Pb3SnTi2O9 [P4mm], under biaxial strain of -1.5% in the (001) plane / r2SCAN / calculated energy band gap: 2.01 eV
4H-silicon carbide [P63mc], uniaxially strained by -0.8% along [0001] / GFN1-xTB (tight binding) / strain energy per atom: 0.981 meV atom⁻¹ / σ_uniaxial (tensile > 0): -3.458 GPa
MoCrN [P4/nmm] / PBE / E_form: -0.27 eV per atom
BaCaTiNbO6 [P4mm], at 15 GPa / PBE / unit-cell parameter a: 3.925 Å / c-axis length: 7.828 Å / ρ: 5.704 g/cm3 / ⟨d_NN⟩: 2.087 Å / minimum first-shell coordination distance d_min of Ba: 2.775 Å / maximum distance from Ba to its first-shell neighbors: 2.869 Å
HFeSe2 [Pnnm], under biaxial strain of +2% in the (001) plane / PET-OMat-S (machine-learned potential) / volume per atom: 14.5 Å3/atom
Ni2AgCuAl2 [Amm2] / AM05 / volume per atom: 14.9 Å3/atom
SnGe6Si [P3m1], uniaxially strained by -1.5% along [0001] / PET-MAD-S 1.6 (machine-learned potential) / volume per atom: 23.9 Å3/atom
Al2PAs [R3m], under biaxial strain of -1.2% in the (0001) plane / r2SCAN+D3(BJ) / calculated minimum direct band gap: 2.572 eV